Calculations on interstitial H near the a-HfO₂/a-InGa₃Zn₂O₈ interface (within amorphous InGa₃Zn₂O₈, 4.9 Å off interface 1, attached to 1 O in charge state q = +1, to 1 Ga and 1 Zn in charge state q = -1) with HSE (remark: one site in one model; one charge is only metastable; a charge may be bound only by the small cell; its depth differs with its charge; this method missed its lab check) yield a thermodynamic charge-state transition energy (+1/0) measured from the valence band top of amorphous InGa₃Zn₂O₈ of 6.06 eV, a thermodynamic transition level (+1/0), energy below the conduction band minimum of amorphous InGa₃Zn₂O₈ of -3.20 eV, a thermodynamic charge-state transition energy (+1/0) measured from the valence band top of amorphous HfO₂ of 5.65 eV and a thermodynamic transition level (+1/0), energy below the conduction band minimum of amorphous HfO₂ of -0.10 eV.
Calculations on oxygen vacancy (V_O) close to the interface between amorphous Al₂O₃ and amorphous InGa₃Zn₂O₈ (1.2 Å into the a-Al₂O₃ from interface 1) with TASK (remark: one site in one model; one charge is only metastable; a nearby site is lower; a lower state of another sort isn't counted; includes a wider rearrangement of the stack; a lower structure may be missing; the same calculation in HSE06 missed its lab check) yield a thermodynamic charge-state transition energy (+2/+1) measured from the valence band top of amorphous InGa₃Zn₂O₈ of 2.73 eV.